crystal & symmetry & theory & result \\
\hline
half-Heusler ZrNiGe & F-43m & PBEsol & modulus of rigidity (Hill average) 86.49 GPa; E_VRH 218.1 GPa; single-crystal elastic constant C11 269.4 GPa; single-crystal elastic constant C12 93.42 GPa; single-crystal elastic constant C44 85.51 GPa; Voigt-Reuss-Hill Poisson ratio ν_VRH 0.261 \\
Y3ScAl2In2N8 & P2/m & PBEsol & modulus of rigidity (Hill average) 63.79 GPa; E_VRH 172.0 GPa; Voigt-Reuss-Hill Poisson ratio ν_VRH 0.348; longitudinal sound speed in the polycrystalline material 6.710 km s⁻¹; shear sound speed (polycrystalline) 3.238 km s⁻¹; Debye temperature from elastic constants 472.4 K \\